{"formula": "CaCu₂Te₂", "sg": "P3̄m1", "xc": "SCAN", "remark": "doubtful", "me* [m₀]": 0.41}
{"formula": "AlS", "sg": "Cmcm", "case": "lattice fixed to that of GaS", "xc": "rev-vdW-DF2", "remark": "doubtful", "me* [m₀]": 0.50}
{"formula": "hexagonal delafossite ScCuO₂", "case": "ε = +1.5% along [0001], all other strain components zero", "xc": "PBEsol", "me* [m₀]": 1.09}
{"formula": "Cd3PbS3Se", "sg": "Amm2", "xc": "PBEsol", "me* [m₀]": 0.20}
{"formula": "C₄H₆N₄O₃S₂", "sg": "P1̄", "case": "at a pressure of 1 GPa", "xc": "HISS", "remark": "doubtful", "me* [m₀]": 2.47}
{"formula": "K₄Au₂PBi", "sg": "Amm2", "case": "ε = +2% along [100], all other strain components zero", "xc": "HSE06", "me* [m₀]": 0.40}
{"formula": "GeClI", "sg": "Pnma", "xc": "r²SCAN+rVV10", "me* [m₀]": 0.43}
{"formula": "EuI₂", "sg": "Pnma", "xc": "r2SCAN", "me* [m₀]": 0.72}
{"formula": "KAu₂P", "sg": "I4̄2d", "case": "under biaxial strain of -0.75% in the (001) plane", "xc": "PBEsol", "remark": "doubtful", "me* [m₀]": 0.10}
{"formula": "SrSn₂NiF₈", "sg": "P2/m", "xc": "PBEsol", "me* [m₀]": 1.18}
{"formula": "BaCdTiSe₄", "sg": "P2₁/m", "case": "under biaxial strain of +1% in the (100) plane", "xc": "r2SCAN", "remark": "doubtful", "me* [m₀]": 1.64}
{"formula": "bcc Ar", "sg": "Im-3m", "lab value": "Ar (solid, Fm-3m): electron mass = 0.5 m_e (from Wannier series of Xe impurity, impurity exciton spectra)", "xc": "SCAN", "me* [m₀]": 0.62}
{"formula": "Li₂ZnGeS₂Se₂", "sg": "Fmm2", "xc": "LDA", "remark": "doubtful", "me* [m₀]": 0.20}
{"formula": "C₁₀H₂I₂O₂S₂", "sg": "P2₁/c", "case": "at a pressure of 1.5 GPa", "xc": "r²SCAN+D4", "me* [m₀]": 2.27}
{"formula": "Sn₃Bi₆Te₁₁Se", "sg": "Cm", "xc": "rev-vdW-DF2", "me* [m₀]": 0.12}
{"formula": "C₁₃H₁₁Br₂N₂Sb", "sg": "Cm", "case": "under biaxial strain of -1% in the (001) plane", "xc": "HSE06", "remark": "doubtful: the cell may not be fully relaxed", "me* [m₀]": 2.97}
{"formula": "BaHfPb2O6", "sg": "P4mm", "xc": "r2SCAN", "me* [m₀]": 0.22}
{"formula": "gamma-SeO2", "sg": "Pmc21", "case": "+1.8% shear strain between [001] and [100]", "xc": "rev-vdW-DF2", "me* [m₀]": 0.88}
{"formula": "PbSrPBr", "sg": "R3m", "case": "+0.5% uniaxial strain along [1-100]", "xc": "r2SCAN", "me* [m₀]": 0.27}
{"formula": "AgAlO2", "sg": "P63/mmc", "case": "+3.6% shear strain between [11-20] and [1-100]", "xc": "GLLB-SC", "me* [m₀]": 0.53}
{"formula": "ZrGeO4", "sg": "I41/a", "xc": "PBEsol", "me* [m₀]": 0.86}
{"formula": "MgScNO", "sg": "Pbcm", "case": "at a pressure of 3 GPa", "xc": "PBEsol", "me* [m₀]": 0.60}
{"formula": "TeSeO₄", "sg": "Ima2", "case": "(100) plane strained biaxially by -4.5%, remaining dimensions unchanged", "xc": "PBEsol", "me* [m₀]": 0.40}
{"formula": "La₂GeBr₂", "sg": "P3̄m1", "xc": "LAK", "me* [m₀]": 0.39}